crystal	space group	case	method	volume [Å³ per atom]
SnGeSi2Te8	P3, #143	-	MACE-MPA-0 (machine-learned potential)	50
YInN2	R-3m, #166	-	PBE	14
Zn2SSe	R3m, #160	-	PBE	22
Pd2TeSeS2	Pc, #7	ε_[001] = +3.6%, uniaxial	LAK	26
In3Na5O4	Pmm2	+0.5% uniaxial strain along [010]	r2SCAN	18
BaPbZr2O6	Pmm2, #25	(001) plane strained biaxially by -3%	vdW-DF	15
CdSnO2	P4mm, #99	-	LDA	16
Sn5Si7	P3m1, #156	-	PBEsol	26